Simulation summary

Task: estimate the the study of adsorption in HSE06+D4 (starting from r2SCAN's structures) result for Zr4CN3(01-18) [R-3m, rhombohedral].
Answer: ΔE_ads of O (HSE06-D4) -0.81 eV

Q: What does the study of adsorption in HSE06+D4 (starting from r2SCAN's structures) give for Sc4TaN5(31-2) [C2/m, monoclinic]?
A: The ΔE_ads of O (HSE06-D4) is -1.133 eV.

Q: What does the study of adsorption in HSE06+D4 (starting from r2SCAN+rVV10's structures) give for La2Ni2In(110) [Pbam, orthorhombic]?
A: The ΔE_ads of O (HSE06-D4) is -1.80 eV.

Task: estimate the the study of adsorption in HSE06+D4 (starting from r2SCAN's structures) result for CaIrGa(101) [Pnma, orthorhombic].
Answer: ΔE_ads of O (HSE06-D4) -0.78 eV, ΔE_ads of C (HSE06-D4) 2.15 eV and E_ads(C) − E_ads(O) (HSE06+D4) 2.93 eV

Task: estimate the the study of adsorption in HSE06+D4 (starting from r2SCAN's structures) result for MgSiAsP(102) [I212121, orthorhombic].
Answer: ΔE_ads of O (HSE06-D4) -0.05 eV, ΔE_ads of S (HSE06-D4) -0.68 eV and E_ads(O) − E_ads(S) (HSE06+D4) 0.63 eV

Task: estimate the the study of adsorption in HSE06+D4 (starting from r2SCAN's structures) result for Ca6Pd5(001) [Immm, orthorhombic] (slab: large).
Answer: ΔE_ads of O (HSE06-D4) -1.83 eV

Task: estimate the the study of adsorption in HSE06+D4 (starting from r2SCAN's structures) result for ScNi2Ge(110) [Fm-3m, cubic].
Answer: ΔE_ads of O (HSE06-D4) -2.01 eV

Task: estimate the the study of adsorption in HSE06+D4 (starting from r2SCAN's structures) result for the (010) surface of SnVO4 [Cmmm] (slab: large).
Answer: ΔE_ads of O (HSE06-D4) 3.59 eV

Task: estimate the the study of adsorption in HSE06+D4 (starting from r2SCAN's structures) result for Sc3Pd2In3(10-10) [P-62m, hexagonal].
Answer: ΔE_ads of O (HSE06-D4) -2.43 eV

Q: What does the study of adsorption in HSE06+D4 (starting from r2SCAN+rVV10's structures) give for the (001) surface of BaCu2Te2 [Pnma] (remark: at this coverage)?
A: The ΔE_ads of O (HSE06-D4) is 1.34 eV, the ΔE_ads of S (HSE06-D4) is 0.26 eV and the E_ads(O) − E_ads(S) (HSE06+D4) is 1.071 eV.

Task: estimate the the study of adsorption in HSE06+D4 (starting from r2SCAN's structures) result for C54 TiSi2(111) [Fddd, orthorhombic] (slab: large).
Answer: ΔE_ads of O (HSE06-D4) -0.99 eV

Q: What does the study of adsorption in HSE06+D4 (starting from r2SCAN+rVV10's structures) give for Ca2CdAs2(010) [Cm, monoclinic]?
A: The ΔE_ads of O (HSE06-D4) is -1.15 eV.

Q: What does the study of adsorption in HSE06+D4 (starting from r2SCAN's structures) give for the (110) surface of Sc3MgAg4 [P4/mmm]?
A: The ΔE_ads of O (HSE06-D4) is -2.922 eV.

Q: What does the study of adsorption in HSE06+D4 (starting from r2SCAN's structures) give for Y2B4C(112) [Immm, orthorhombic]?
A: The ΔE_ads of O (HSE06-D4) is -2.61 eV.

Task: estimate the the study of adsorption in HSE06+D4 (starting from r2SCAN+rVV10's structures) result for ScSbSe3(10-1) [P21/m, monoclinic].
Answer: ΔE_ads of O (HSE06-D4) 1.16 eV, ΔE_ads of S (HSE06-D4) 0.33 eV and E_ads(O) − E_ads(S) (HSE06+D4) 0.83 eV

Task: estimate the the study of adsorption in HSE06+D4 (starting from r2SCAN's structures) result for Ta4CoBe(110) [I422, tetragonal].
Answer: ΔE_ads of O (HSE06-D4) -2.246 eV

Task: estimate the the study of adsorption in HSE06+D4 (starting from r2SCAN+rVV10's structures) result for ordered Hg0.25Zn0.75Te(010) [Pmn21, orthorhombic].
Answer: ΔE_ads of O (HSE06-D4) 2.08 eV, ΔE_ads of S (HSE06-D4) 0.50 eV and E_ads(O) − E_ads(S) (HSE06+D4) 1.583 eV

Task: estimate the the study of adsorption in HSE06+D4 (starting from r2SCAN+rVV10's structures) result for the (110) surface of antifluorite Mg2Ge [Fm-3m].
Answer: ΔE_ads of O (HSE06-D4) -0.41 eV, ΔE_ads of S (HSE06-D4) -1.26 eV and E_ads(O) − E_ads(S) (HSE06+D4) 0.848 eV

Q: What does the study of adsorption in HSE06+D4 (starting from r2SCAN's structures) give for the (10-12) surface of Sc2HfN3 [P-3m1]?
A: The ΔE_ads of O (HSE06-D4) is -0.51 eV.

Task: estimate the the study of adsorption in HSE06+D4 (starting from r2SCAN's structures) result for Be2SnSiP4(100) [I-4, tetragonal].
Answer: ΔE_ads of O (HSE06-D4) -1.29 eV, ΔE_ads of S (HSE06-D4) -1.89 eV and E_ads(O) − E_ads(S) (HSE06+D4) 0.601 eV

Q: What does the study of adsorption in HSE06+D4 (starting from r2SCAN+rVV10's structures) give for the (100) surface of defect chalcopyrite ZnGa2Te4 [I-4]?
A: The ΔE_ads of O (HSE06-D4) is 1.57 eV, the ΔE_ads of S (HSE06-D4) is -0.21 eV and the E_ads(O) − E_ads(S) (HSE06+D4) is 1.78 eV.

Task: estimate the the study of adsorption in HSE06+D4 (starting from r2SCAN+rVV10's structures) result for Sn2Sb2Te5(0001) [P-3m1, trigonal].
Answer: ΔE_ads of O (HSE06-D4) 1.87 eV, ΔE_ads of S (HSE06-D4) 0.64 eV and E_ads(O) − E_ads(S) (HSE06+D4) 1.229 eV

Q: What does the study of adsorption in HSE06+D4 (starting from r2SCAN+rVV10's structures) give for the (010) surface of MgCd2Se3 [Imm2]?
A: The ΔE_ads of O (HSE06-D4) is 2.15 eV, the ΔE_ads of S (HSE06-D4) is 0.89 eV and the E_ads(O) − E_ads(S) (HSE06+D4) is 1.258 eV.

Q: What does the study of adsorption in HSE06+D4 (starting from r2SCAN's structures) give for Ta2Ge(110) [I4/mmm, tetragonal]?
A: The ΔE_ads of O (HSE06-D4) is -2.206 eV.

Task: estimate the the study of adsorption in HSE06+D4 (starting from r2SCAN+rVV10's structures) result for AgCuHgSnTe4(101) [I-4, tetragonal].
Answer: ΔE_ads of O (HSE06-D4) 1.56 eV

Task: estimate the the study of adsorption in HSE06+D4 (starting from r2SCAN's structures) result for K5(CN2)3(110) [Im-3m, cubic].
Answer: ΔE_ads of O (HSE06-D4) 1.96 eV